## Hf₂GeSiO₈ (Cmm2)
MACE-MPA-0 (machine-learned potential) results
volume: 10.6 Å³ per atom

## Bi₂Te₂Se (R3̄m), (0001) in-plane biaxial strain of -4.5%
HSEsol results
calculated smallest direct gap: 0.702 eV
experiment: Bi2Te2Se (R-3m): band gap 0.3 eV (n-type)

## PtIr₂NiSi₄ (Pm)
DFT-PBE results
volume: 14.3 Å³ per atom

## Mn2FePt3 (Cmmm), on the lattice of Mn2FeNi3
DFT (LDA) results
mean distance to the nearest neighbour: 2.364 Å
mean distance from the Pt site to its 12 nearest neighbours: 2.428 Å

## MgSnO₂ (P4mm)
r2SCAN+D3(BJ) results
formation energy: -1.96 eV per atom

## Nb₂Mo₂SSe₇ (P3m1)
PBE+D3(BJ) results
formation energy: -0.80 eV per atom

## Si₂VMo₂N₅ (R3m), +0.75% axial strain in the [0001] direction
DFT-PBEsol results
mean transverse strain: -0.128 %

## YGaAl₂O₆ (R32), R32-type order, 0% pairs of dissimilar atoms
DFT-PBE results
energy relative to the R32 order with 100% unlike pairs: -60.11 meV/atom

## WGe₂ (tungsten digermanide) (I4/mmm), -0.75% axial strain in the [001] direction
PW91 results
density of states within about 0.2 eV of the Fermi level: 0.263 states/eV per atom
mean Fermi velocity: 4.539 10⁵ m/s

## SnGe7Si2 (R3m)
DFT-PBE results
formation energy: 0.05 eV per atom

## CuHFCl (R3m)
PBE+D3(BJ) results
volume: 17.4 Å³ per atom

## Sn7GeO8 (Cm)
rev-vdW-DF2 results
lattice constant a: 5.089 Å
lattice constant b: 4.612 Å
lattice constant c: 23.96 Å
density: 6.091 g/cm³
mean distance to the nearest neighbour: 2.122 Å
β of the conventional cell: 90.72 °